When In2ZnIr (#194) is calculated with GGA-PBEsol, the cell volume per atom is 18 A^3/atom. When Au3Hg2In3Te8 (P-4) is calculated with AM05, the calculated VBM–CBM gap is 0.0 eV. We ran r²SCAN on AlAg2La2 (#71) and found that its enthalpy of formation is -0.3 eV per atom. We ran GGA-PBEsol on Mo2Ta2CN3 (#6) and found that its enthalpy of formation is -0.8 eV per atom. In the lab, unstrained ZnS (sphalerite, F-43m) shows a band gap of 3.67 eV. We ran rSCAN on zinc-blende ZnS (#216) (-1% uniaxial strain along [001]) and found that its calculated lowest direct bandgap is 2.614 eV. When L1₁-ordered CuPt is calculated with optPBE-vdW, the calculated VBM–CBM gap is 0.0 eV. We ran LDA on MgAl2Se4 (R-3m) and found that its cell volume per atom is 23 A^3/atom. We ran GGA-PBEsol on sphalerite-type CdTe (+1% uniaxial strain along [111], other dimensions held) and found that its elastic strain energy is 0.696 meV/atom and its uniaxial stress (+ tensile, − compressive) is 0.673 GPa. We ran r²SCAN on InCu5P (#123) and found that its theoretical density is 8.044 g/cm³, its mean nearest-neighbor separation is 2.440 Å, its unit-cell parameter a is 3.896 Å, its unit cell dimension c is 6.306 Å and its average distance from the Cu site to the atoms in its nearest-neighbour shell is 2.563 Å. When Zn6S2TeSe3 (#1) (+1.5% uniaxial strain along [001]) is calculated with GLLB-SC, the calculated lowest direct bandgap is 2.291 eV. When Hg2MgSe2Te (#36) is calculated with PET-OMat-S (machine-learned potential), the polycrystalline shear modulus in the Voigt-Reuss-Hill approximation is 11.78 GPa, the isotropic Young's modulus in the Voigt–Reuss–Hill (VRH) scheme is 32.13 GPa, the Hill-averaged Poisson ratio is 0.364, the longitudinal sound speed in the polycrystalline material is 2.961 km/s, the transverse elastic wave velocity in the polycrystal is 1.370 km/s and the Debye temperature derived from elastic moduli is 145.7 K. We ran MACE-MPA-0 (machine-learned potential) on RuHf2Ta2 (#139) and found that its cell volume per atom is 19 A^3/atom. We ran LDA on WMg3As3 (#63) and found that its calculated VBM–CBM gap is 0.0 eV. We ran HSE on GaIn5Rh4Ru2 (#107) (+1% uniaxial strain along [110]) and found that its DOS within ~0.4 eV of EF is 0.224 states/eV per atom, its elastic strain energy is 0.852 meV/atom and its uniaxial stress (+ tensile, − compressive) is 1.771 GPa. When TaZnGaSi (I-4m2) is calculated with MACE-MPA-0 (machine-learned potential), the cell volume per atom is 15 A^3/atom. When TaNa2SBr5 (#107) is calculated with HSE, the calculated lowest direct bandgap is 2.610 eV. When HgZnSeTe (#156) is calculated with r²SCAN+D3(BJ) (remark: doubtful: it includes the strain energy of another functional's geometry), the enthalpy of formation is -0.4 eV per atom. We ran GGA-PBEsol on Ga2ZnAuLa (#119) and found that its resistivity–mean free path product in the basal plane is 15.45 10⁻¹⁶ Ω m², its ρ × λ parallel to the c axis is 11.51 10⁻¹⁶ Ω m², its Hill-averaged Poisson ratio is 0.303, its longitudinal sound speed in the polycrystalline material is 4.059 km/s, its transverse elastic wave velocity in the polycrystal is 2.159 km/s and its Debye temperature derived from elastic moduli is 266.2 K. When LaAu2Zn2 (I4/mmm) (+0.5% uniaxial strain along [001]) is calculated with r²SCAN (remark: without LO-TO splitting), the highest Γ-point phonon frequency is 161 cm⁻¹. Experimentally, Ba2TeO (P4/nmm) has an optical gap of 3.0 eV (approximate value). When Ba2TeO (P4/mmm) is calculated with HSE, the calculated VBM–CBM gap is 2.0 eV. When CdZnSi2Sb4 (I-4) is calculated with SevenNet-l3i5 (machine-learned potential), the elastic stiffness c44 is 18.65 GPa, the ω_max(Γ) of the simulation cell is 301.9 cm⁻¹, the Hill-averaged Poisson ratio is 0.334, the longitudinal sound speed in the polycrystalline material is 3.438 km/s, the transverse elastic wave velocity in the polycrystal is 1.716 km/s and the Debye temperature derived from elastic moduli is 185.3 K. We ran HSE on Ga3AlSbP3 (Pm) and found that its cell volume per atom is 22 A^3/atom. When Si4S7O (#1) is calculated with HSE06+BSE, the ground-state direct-exciton binding energy is 0.576 eV and the 589 nm refractive index with excitonic contributions included is 2.431. When HgAgCuGeS4 (#82) is calculated with PBEsol+D3(BJ), the enthalpy of formation is -0.3 eV per atom. When Cu2TeCl6 (#148) is calculated with LDA, the lowest ω_opt(Γ) (< 0 if imaginary) is 55.97 cm⁻¹. When Li4LuLa3O4 (#107) (on the lattice of La3LuAg4O4) is calculated with r²SCAN+D3(BJ), the DOS within ~0.4 eV of EF is 0.414 states/eV per atom. When AlZnAsS (#160) is calculated with WC, the Debye temperature derived from elastic moduli is 356.9 K. We ran GGA-PBEsol on Ta4C3O (#221) and found that its bulk modulus B is 333 GPa. When LaAgZnAl2 (Imm2) is calculated with HSE, the DOS within ~0.2 eV of EF is 0.370 states/eV per atom. We ran r²SCAN on CoFeBa4O6 (#12) and found that its average distance from Fe to its 4 nearest neighbors is 1.982 Å and its average distance from Co to its 4 nearest neighbors is 1.950 Å. When BiNaSeTe (#160) is calculated with r²SCAN, the unit-cell parameter a is 4.337 Å, the unit cell dimension c is 21.97 Å, the theoretical density is 6.104 g/cm³ and the mean nearest-neighbor separation is 3.033 Å. When Fe3PdC (Pm-3m) is calculated with N12, the DOS within ~0.2 eV of EF is 0.933 states/eV per atom, the spin polarization P close to the Fermi level is -67.37 % and the maximum site-projected spin moment is 1.909 μB.